Simulation summary

Crystal; Space group; Case; Method; Surface energy σ [J m⁻²]
tetragonal KNaPrNbO5; P4/nmm, No. 129; (100) facet, terminated by 2 O over KNaPrNbO; r2SCAN; 0.93
tetragonal MgFeIr4Ga2; P4/mmm, No. 123; (001) facet, terminated by a half layer of MgGa over 2 Ir; r2SCAN; 2.30